Computed values

Al3Ge2NiY3 (P-62m), (10-10) face, 11.9 Å film; vdW-DF; work function φ 2.73 eV
ordered In0.6Ga0.4Te (C2/m), neutral Te antisite on the Ga site, 30-atom cell; DFT (PBEsol); average DOS within approximately ±0.4 eV of the Fermi level 0.425 states/eV per atom